Task: estimate the GGA-PBEsol result for Sn2Si4GeC [Pm] (+2.25% [001]/[010] shear strain).
Answer: theoretical bandgap energy 0.0 eV

Task: estimate the RPA@r2SCAN result for ordered In0.5Al0.5Te [R-3m].
Answer: formation enthalpy -0.4 eV atom⁻¹

Task: estimate the GGA-PBEsol result for Cs2KYBr6 [P4/mmm] (P4/mmm order with 67% unlike pairs).
Answer: average volume per atom 39 A^3/atom

Task: estimate the PBEsol+DMFT result for the cobalt iron silicide Co2FeSi [P4/mmm].
Answer: theoretical bandgap energy 0.0 eV